gallium aluminum nitride GaAl7N8 [#8], Ga-site Cr, ordered structure, atoms exchanged with the bulk elements; HSE06 (remark: a hybrid suits this metal reservoir poorly; not checked against measurements); E_f(q = -2, E_F = E_VBM): 9.77 eV
lanthanum-doped Al0.75Sc0.25N, hexagonal BN-like polymorph with planarity enforced, 16.7% cation-site doping, stress-free, Al28Sc12La8N48 SQS supercell, one configuration; HSE06 on r2SCAN+rVV10 geometries (remark: this method missed its lab check); theoretical VBM–CBM gap (counting any defect levels): 2.32 eV
Nb at the Σ5 (210)[001] symmetric tilt grain boundary in bcc Mo, substituting on the most compressed Mo site, one solute atom per 0.89 nm²; r2SCAN (remark: this method missed its lab check); solute binding energy relative to a substitutional site in bulk Mo, negative if bound: 0.15 eV
removal of one chlorine atom from an isolated MoCl3Br molecule to leave MoCl2Br; r2SCAN-D4//ωB97X-D3(BJ) (remark: not checked against measurements); D_0: 3.67 eV